compound	space group	functional	interband ε2 at 3 eV	interband ε2 at 5 eV
Au3Cd5	I4/mcm	DFT-r2SCAN	6.3	2.4